When triclinic magnesium pyroborate is calculated with DFT-r2SCAN, the net magnetic moment is 0.00 μB per atom.

We ran DFT-r2SCAN on the uranium vanadium nitride UV2N2 (R-3m, No. 166) and found that its density is 10.30 g/cm³, its energy above competing phases is 168 meV/atom, its cohesive energy is 5.97 eV/atom and its states at Fermi level is 0.81 per eV per atom.

We ran r2SCAN+rVV10 on Zn2P2Se6 (P-1) and found that its density is 4.59 g/cm³, its energy above competing phases is 12 meV/atom and its cohesive energy is 3.04 eV/atom.

We ran DFT-r2SCAN on LaTaO4 (lanthanum tantalate) (P2/c, No. 13) and found that its shear modulus is 63 GPa and its Young's modulus is 165 GPa.

We ran DFT-r2SCAN on LiWS2 (P-1) and found that its computed least direct gap is 1.24 eV.

When CaAs (P-62m) is calculated with DFT-r2SCAN, the density is 3.62 g/cm³, the energy above competing phases is -43 meV/atom and the cohesive energy is 3.76 eV/atom.

When the lanthanum cobalt vanadium oxide La2CoVO6 (P-1, No. 2) is calculated with r2SCAN+U, the largest atomic moment is 2.59 μB, the magnetisation is 0.10 T and the lead of parallel spins over the best other order is -1 meV per magnetic atom.

When CoF4 (cobalt tetrafluoride) (I4/mmm, No. 139) is calculated with r2SCAN+U, the density is 3.68 g/cm³ and the states at Fermi level is 0.096 per eV per atom.